First-principles data

Formula	Space group	Case	Functional	Remark	E_f [eV per atom]
Sc5Bi4S	I4/mmm	-	PBEsol	-	-0.9
TiSnSe4	Imm2	-	rev-vdW-DF2	-	-0.7
Ag3InSe2	R32	-	LDA	-	0.0
Nb2MoPt	P4/mmm	-	r2SCAN+SOC	-	-0.3
C16H12N8O2	P-1	-	r2SCAN+D3(BJ)-ATM	-	0.0
MoAg2	Immm	-	PBEsol	-	0.6
KRbNaHoF6	P4/nmm	-	r²SCAN	doubtful: it includes the strain energy of another functional's geometry	-3.5
Y2CuAgSe4	C2/m	C2/m ordered phase, 0% dissimilar pairs	HSE06	-	-1.4
C8H4Cr2S8P2	Cmce	-	rVV10	-	0.3
La2Rh4CoAs3	P-4m2	-	PBEsol	-	-0.8
Mg4La2PtCd	Amm2	-	LDA	-	-0.4
PbMn5S6	P3m1	-	PET-OMat-S (machine-learned potential)	-	-0.5
Zr2Ag2Ga3Sn	Fmmm	-	SevenNet-0 (machine-learned potential)	doubtful: it relaxed to a cell whose proportions differ from the given one's by over 8%	-0.4
WSn4C5	P3m1	-	PET-OMat-S (machine-learned potential)	-	0.8
V4S2Te3Se3	Pm	-	HSE06	doubtful: it includes the strain energy of another functional's geometry	-0.7
LaAu4Al3	P4/mmm	-	r²SCAN	-	-0.6
Cu2C3S3	P-1	-	SOGGA	doubtful: it includes the strain energy of another functional's geometry	0.1
DyNiAl2	Cmcm	-	MACE-MPA-0 (machine-learned potential)	-	-0.6
Fe13Ir3	P4/mmm	-	HSE06	doubtful: it includes the strain energy of another functional's geometry	-0.2
Ga4NP2Sb	Pmm2	-	PBEsol	-	-0.1
AgTlMnTe2	F222	-	r²SCAN	doubtful: it includes the strain energy of another functional's geometry	-0.4
Ir5NiSi6	C2/m	-	PBEsol	-	-0.5
SrSiF6	R-3	-	optPBE-vdW	-	-3.6
HfRhPtZn	I-4m2	-	HSE06	doubtful: it includes the strain energy of another functional's geometry	-1.1